Calculated properties

| compound | space group | system | functional | remark | result |
|---|---|---|---|---|---|
| CHF3 adsorbed on bare wurtzite ZnO(10-10) | - | coverage 0.75 per nm², intact | r²SCAN+rVV10 | - | shortest bond from adsorbate F to surface Zn 2.43 Å; largest change in C-F bond length on adsorption 0.023 Å; largest change in C-H bond length on adsorption -0.001 Å |
| amorphous In-Ga-O with In:Ga = 1:2 | - | O atom (bonded to 2 In and 1 Ga; 2.80 Å from the defect) at interstitial H (charge -1; as H on metal; nearest metals Ga at 1.5 Å, Ga at 2.8 Å, Ga at 3.0 Å, Ga at 3.3 Å and In at 3.4 Å) | r²SCAN | such values missed their lab check; a learned potential made the glass; usually not the lowest form at this charge | quadrupole coupling C_Q of ¹⁷O 5.47 MHz; field-gradient asymmetry η 0.29 |
| transition state 4 for HF2⁻-mediated Sn-O bond scission in Sn(OH)3-OSn(OH)3, a cluster model of SnO2, in aqueous solution | - | no further explicit waters, etchant at 1 mol/L, a path on which the metal first binds the new group; at this point: Sn-O breaks | B3LYP-D4/C-PCM | - | Sn-O distance (bond to the leaving group) 3.414 Å; magnitude of the imaginary frequency 68 cm-1 |
| bixbyite In2O3 | Ia-3 | N on O's site next to a vacancy of In, charge 0, spin 1, on the In site with 6 O at a mean 2.19 Å, about C1 symmetry, nucleus: In with 6 O at 2.12 to 2.22 Å, 4.91 Å from the atom with the most spin | PBEsol on HSE06 geometries | - | quadrupole coupling eQVzz/h of ¹¹⁵In -105 MHz; net spin on the atom (in its Voronoi cell) 0.003 electrons |
| alpha-aluminum oxide | - | carbon–zinc complex (C_Al–Zn_Al), charge +2, spin 1, about C1 symmetry, nucleus: Zn with 5 O at 1.92 to 2.12 Å, part of the defect, 1.96 Å from the atom with the most spin | HSE | the sign means little, as η is near 1 | quadrupole coupling eQVzz/h of ⁶⁷Zn -16.9 MHz; field-gradient asymmetry η 0.90 |
| gallium nitride | - | scandium–hydrogen complex (Sc_Ga–H_i), charge +1, atom: Ga with 4 N at 1.91 to 2.05 Å, 2.1 Å from the defect | r²SCAN ΔSCF | such values missed their lab check, which had only other elements | core-level Ga 2p binding-energy shift (relative to the perfect crystal) 0.79 eV; initial-state part of the Ga 2p shift (relative to the perfect crystal) 0.82 eV; final-state (screening) part of the Ga 2p shift (relative to the perfect crystal) -0.03 eV |
| gaseous Ga(NEt2)3 | - | name: tris(diethylamido)gallium | binary-encounter-Bethe (BEB) theory on G0W0 levels//ωB97X-D3(BJ) | not checked against measurements | electron-impact ionization rate coefficient (Maxwellian electrons, kT = 2 eV) 1.6e-15 m³/s; electron-impact ionization rate coefficient (Maxwellian electrons, kT = 3 eV) 1.1e-14 m³/s; electron-impact ionization rate coefficient (Maxwellian electrons, kT = 5 eV) 6.5e-14 m³/s; electron-impact ionization rate coefficient (Maxwellian electrons, kT = 10 eV) 3.3e-13 m³/s |
| OsAl | Pm-3m | free-standing 1.06 nm thick (110) film, 5 atomic layers | PBEsol + non-self-consistent spin-orbit coupling on rescaled r²SCAN geometries | - | density of states at the Fermi level 0.790 states/(eV atom) |
| o-hafnia | Pca2_1, #29 | nitrogen–titanium complex (N_O–Ti_Hf), charge 0, spin 1/2, on the O site with 3 Hf at a mean 2.10 Å, about C1 symmetry, nucleus: Ti with 1 N at 1.94 Å and 6 O at 2.03 to 2.28 Å, part of the defect, 1.94 Å from the atom with the most spin | DD-PBE0 on HSE06 geometries | this charge is never the stable one; the electron may be partly the host's own | net spin on the atom (in its Voronoi cell) -0.017 electrons |
| otherwise Cl-terminated Ge(001)-(2×1) | - | reaction SiH3Cl(g) → SiH2Cl* + H* (dissociative adsorption) at the two atoms of one dimer (bare Ge and bare Ge), cell cross-section 2.56 nm² parallel to the surface | rev-vdW-DF2//r²SCAN+rVV10 | not checked against measurements | adsorption energy before reaction (negative if bound) -0.52 eV; reaction energy (from the separated reactants to the product) -1.35 eV |
| gallium antimonide | - | beryllium–vacancy complex (Be_Ga–v_Sb), charge +2, C3v symmetry, local vibrational mode: the highest of 2, 2-fold degenerate | HSE06 at r²SCAN's lattice | - | harmonic wavenumber (64-site cell, one k-point) 527 cm-1 |
| amorphous Al3O3N | - | reaction Al-N + H2 → Al-H + H-N of one molecule with one Al-N bond, at one 1.93 Å bond picked for a low product, with the attacked Al bonded to 2 O and 2 N, and the leaving N to 4 Al at angles of 100°, 107° and 107° to the bond, with the molecule beside it, before it reacts | r²SCAN+rVV10 | a learned potential made the glass; other bonds change too | distance from the attacked Al to the leaving N 1.97 Å; distance from the attacked Al to the molecule's attacking H 2.73 Å; distance from the molecule's attacking H to the transferred H 0.76 Å; distance from the leaving N to the transferred H 2.36 Å |
| zircon-type hafnium silicate | - | aluminum–yttrium complex (Al_Si–Y_Hf), charge -1, spin 1/2, about Cs symmetry, nucleus: O with 1 Si at 1.63 Å and 2 Hf at 2.11 to 2.29 Å, 2.73 Å from the atom with the most spin, mean of 2 alike | HSE | - | net p spin on the atom (in its PAW sphere) 0.030 electrons |
| titanium disilicide | P6_222, #180 | C40, [-12-1-3](11-21) shear, all other σ_ij = 0 | GGA-PBEsol | - | true shear stress (at 1.4% shear strain) 1.65 GPa; true shear stress (at 3.5% shear strain) 4.07 GPa; true shear stress (at 7% shear strain) 7.79 GPa; true shear stress (at 10.5% shear strain) 10.7 GPa; true shear stress (at 14% shear strain) 12.5 GPa; true shear stress (at 17.5% shear strain) 13.7 GPa |
| β-Ga2O3 | C2/m | interstitial N, neutral, 1 unpaired electron, 1e20 defects/cm³ | HSE06 (partly with r²SCAN force constants) + T-matrix and Boltzmann transport | the same calculation in r2SCAN missed its lab check; leaves out scattering by the defect's spin or reorientation; the longest shear waves are probably too slow | mean phonon-defect scattering rate from the force-constant change alone (1 THz) 0.23 ns⁻¹ |
| TaN | P-6m2 | Sn migration by the vacancy mechanism, on N's site, paired with a vacancy of N | RPBE on r²SCAN geometries | not checked against measurements; may not be converged with the cell's size; a structure wasn't relaxed in its final electronic state | solute-vacancy binding energy (positive if they attract) 0.64 eV |
| amorphous indium gallium zinc oxide with an atomic ratio of In:Ga:Zn = 1:2:1 | - | Zn atom (neighbours O at 1.95, 1.96, 2.01 and 2.06 Å; nearest metal Zn at 3.00 Å), sample 8, generated by quenching, no defect introduced | r²SCAN | not checked against measurements; a learned potential made the glass | initial-state Zn 1s binding-energy shift (relative to its element's mean in the defect-free film) 0.11 eV |
| tungsten carbide | P-6m2, #187 | Ar at a vacancy trap on the W sublattice | r²SCAN+rVV10 on rescaled r²SCAN geometries | not checked against measurements; the small cell strains the interstitial, raising its energy | log10 of the vacancies per host atom needed to trap half of the Ar (100 °C) -123.8; log10 of the vacancies per host atom needed to trap half of the Ar (400 °C) -68.6; log10 of the vacancies per host atom needed to trap half of the Ar (800 °C) -43.1 |
| GaN (space group P63mc) doped with 1.2×10²¹ cm⁻³ Ti (2.78% of the Ga sublattice) | - | periodic array of neutral dopants, at the undoped r2SCAN lattice, site symmetry m | r²SCAN | not checked against measurements; another form is close in energy, and other methods may prefer it | mean linear lattice strain if the cell were freed 0.154 %; lattice strain along c if the cell were freed 0.069 %; lattice strain perpendicular to c if the cell were freed 0.197 %; linear lattice strain per dopant density 1.26 Å³; calculated change in the band gap from the dopants' lattice strain alone -0.027 eV |
| P diffusion along the Σ11 [1-10] symmetric tilt boundary with a (113) boundary plane in fcc Ir | - | - | r²SCAN | this method missed its lab check | activation energy including any defect formation (along [1-10]) 2.25 eV; activation energy including any defect formation (along [33-2]) 2.66 eV; activation energy in the easiest direction minus the bulk's 0.12 eV; activation energy in the easiest direction minus the bulk's, plus the segregation energy -0.86 eV |
| α-cristobalite SiO2(101) surface with 4.9 single silanol groups per nm² | - | band of the O-H stretch of weakly hydrogen-bonded OH bonded to Si (the higher in wavenumber of 2 such; 2 modes per cell) at the reacting site before the step O-H* + SiMe2(NMe2)2 → O-SiMe(NMe2)2* + CH4, cell covering 1.6 square nanometres | r²SCAN+rVV10 | such values missed their lab check in r2SCAN+rVV10 | harmonic wavenumber (intensity-weighted mean) 3773 cm-1; harmonic wavenumber with D in place of H 2748 cm-1 |
| W(110) with adsorbed CH3C(CH2)O | - | - | rev-vdW-DF2 | this method missed its lab check | formation energy (against CH4(g), H2O(g) and H2(g)) 0.91 eV |
| detachment of acac from BH2 in BH2OC(CH3)(CHC(CH3)(O))* on Mo(110), with both fragments remaining adsorbed | - | acac: acetylacetonate | rev-vdW-DF2 | this method missed its lab check; a lower, chelated state may have been missed | activation barrier from the adsorbed reactant 0.53 eV |
| AlCl3 adsorbed on Al-terminated θ-CuAl2(001) precovered with 6.8 I per nm² | - | 1.46 nm² cell | rev-vdW-DF2 | the surface itself rearranges | net Bader charge on the adsorbate -0.09 e; work function change on adsorption 0.82 eV; highest harmonic wavenumber of the adsorbate 550 cm-1 |
| polar orthorhombic (Pca21) Hf0.5Zr0.5O2 with Be on 3.12% of the cation sites and compensating vacancies on 1.56% of the O sites | - | (111) film at -2% biaxial strain, one quasi-random Zr16Hf15BeO63 cell, lowest unconstrained path found for polarization reversal in 32 formula units | HSE06 on r²SCAN+rVV10 geometries | - | calculated band gap (at the transition state) 5.5 eV |
| single La impurity atom in low-density glassy SiO2 | - | q = +1, mean over supercells | DD-PBE0 on r²SCAN geometries | not checked against measurements; the glass is a bond-switching model; a lower path may be missing; charge or spin leaves the guest in some cells | barrier to migrate 10 Å from its lowest site 3.26 eV |
| the gas-phase ion-pair formation e⁻ + Zr(NHtBu)(OMe)3 → Zr(NHtBu)(OMe)2⁺ (rearranged) + OCH3⁻ + e⁻ | - | - | r²SCAN-D4//ωB97X-D3(BJ) | not checked against measurements | thermochemical threshold energy at 0 K 8.76 eV |
| gas-phase formation of Ti(OH)2F2 and HF from Ti(OH)F3 and H2O by protonolysis | - | - | r²SCAN-D4//ωB97X-D3(BJ) | the same calculation in ωB97M-V missed its lab check on transition metals' reaction enthalpies | reaction enthalpy at 298 K 46.9 kJ/mol |
| the reaction RhH(CO)4* → RhH(CO)3* + CO* on Rh(111) precovered with 7.9 O per nm² | - | 1.01 nm² cell | harmonic transition-state theory on r²SCAN+rVV10//rev-vdW-DF2 | the same calculation in rev-vdW-DF2 missed its lab check on clean surfaces' barriers; the layer rearranges into a higher form than its reference, and a lower one may exist; the search may have missed a lower arrangement of the layer; no saddle, and the path may rise further; the slab's lower magnetic state isn't used; may be too fast, as any rise to the separated fragments isn't counted | log10 of the reaction probability per collision from the gas (300 °C, if the layer doesn't block it) 0.0 |
| 4H-SiC | P63mc | Sc on Si's site next to a vacancy of C, 4H polytype, charge 0, spin 1/2, on the hexagonal site of C and the quasi-cubic site of Si, about Cs symmetry, nucleus: C with 4 Si at 1.88 to 1.92 Å and 1 Sc at 2.91 Å, 1.88 Å from the atom with the most spin | HSE | - | isotropic ¹³C hyperfine coupling a 37.3 MHz; axial ¹³C hyperfine coupling b (A∥ = a + 2b) 6.53 MHz; net spin on the atom (in its Voronoi cell) 0.069 electrons; net s spin on the atom (in its PAW sphere) 0.006 electrons; net p spin on the atom (in its PAW sphere) 0.033 electrons |
| bare Cu(110) | - | band of the symmetric C-H stretch of CH3 bonded to N (2 modes per cell) at the reacting site after the step SiMe3(NMe2) → SiMe3* + NMe2*, 1.1 nm² cell | rev-vdW-DF2 | not checked against measurements; the product may have lower forms | infrared intensity (per cell, field normal to the surface) 25 km/mol |
| amorphous In-Zn-O with In:Zn = 1:2 | - | O atom (of a hydroxyl; neighbours Zn at 1.96 Å (which has 5 O), Zn at 2.02 Å (4 O), Zn at 2.03 Å (4 O); H at 0.968 Å; 0.97 Å from the defect) at interstitial H (charge +1; as a hydroxyl; nearest metals Zn at 2.5 Å, Zn at 2.6 Å, Zn at 2.6 Å, Zn at 2.7 Å and Zn at 2.9 Å) | LAK on r²SCAN geometries | such values missed their lab check; a learned potential made the glass | quadrupole coupling C_Q of ¹⁷O -7.44 MHz; field-gradient asymmetry η 0.21 |